Computed values

r²SCAN run on K₄NaF₆ (R-3c, #167) finished: average QTAIM charge of K = 0.88 e, average QTAIM charge of Na = 0.89 e, average QTAIM charge of F = -0.74 e
r²SCAN run on ScZrCu₂Sn₂ (P3m1, #156) finished: average QTAIM charge of Sc = 1.48 e, average QTAIM charge of Zr = 1.34 e, average QTAIM charge of Cu = -0.62 e, average QTAIM charge of Sn = -0.79 e
r²SCAN run on Y₂MgSn₉ (P4/mmm, #123) finished: average QTAIM charge of Y = 1.55 e, average QTAIM charge of Mg = 1.45 e, average QTAIM charge of Sn = -0.51 e
r²SCAN+rVV10 run on ZnGeSe₂ (P3m1, #156) finished: average QTAIM charge of Zn = 0.81 e, average QTAIM charge of Ge = 0.75 e, average QTAIM charge of Se = -0.78 e
r²SCAN run on Fe₂GeSi (P4/mmm, #123) finished: average QTAIM charge of Fe = -0.29 e, average QTAIM charge of Ge = 0.13 e, average QTAIM charge of Si = 0.45 e
r²SCAN run on Mo₂Be₃B₂ (C2/m, #12) finished: average QTAIM charge of Mo = -0.27 e, average QTAIM charge of Be = 1.34 e, average QTAIM charge of B = -1.74 e
r²SCAN+rVV10 run on C₄H₆N₁₀ (P2₁/c, #14) finished: average QTAIM charge of C = 1.60 e, average QTAIM charge of H = 0.50 e, average QTAIM charge of N = -0.94 e
r²SCAN run on YPt₇Sb₂P₂ (I4/mmm, #139) finished: average QTAIM charge of Y = 1.79 e, average QTAIM charge of Pt = -0.53 e, average QTAIM charge of Sb = 0.66 e, average QTAIM charge of P = 0.30 e
r²SCAN+rVV10 run on TcI₂F₂ (Immm, #71) finished: average QTAIM charge of Tc = 1.44 e, average QTAIM charge of I = -0.05 e, average QTAIM charge of F = -0.67 e
r²SCAN+rVV10 run on CsLi₂AcBi₂ (P-3m1, #164) finished: average QTAIM charge of Cs = 0.67 e, average QTAIM charge of Li = 0.86 e, average QTAIM charge of Ac = 1.68 e, average QTAIM charge of Bi = -2.03 e
r²SCAN+U run on CsCr₃F₉ (P6/mmm, #191) finished: average QTAIM charge of Cs = 0.95 e, average QTAIM charge of Cr = 1.96 e, average QTAIM charge of F = -0.76 e
r²SCAN+U run on LiMn(HPO₄)₂ (P2₁2₁2, #18) finished: average QTAIM charge of Li = 0.92 e, average QTAIM charge of Mn = 1.97 e, average QTAIM charge of H = 0.66 e, average QTAIM charge of P = 3.88 e, average QTAIM charge of O = -1.50 e
r²SCAN run on Zr₄GeN₂ (Cmcm, #63) finished: average QTAIM charge of Zr = 1.45 e, average QTAIM charge of Ge = -1.87 e, average QTAIM charge of N = -1.97 e
r²SCAN+U run on K₂FeF₅ (Pnma, #62) finished: average QTAIM charge of K = 0.90 e, average QTAIM charge of Fe = 2.11 e, average QTAIM charge of F = -0.78 e
r²SCAN run on Ba₂HgO₃ (R-3m, #166) finished: average QTAIM charge of Ba = 1.54 e, average QTAIM charge of Hg = 0.77 e, average QTAIM charge of O = -1.28 e
r²SCAN run on Sc₂CoGe₃ (Cm, #8) finished: average QTAIM charge of Sc = 1.51 e, average QTAIM charge of Co = -0.73 e, average QTAIM charge of Ge = -0.76 e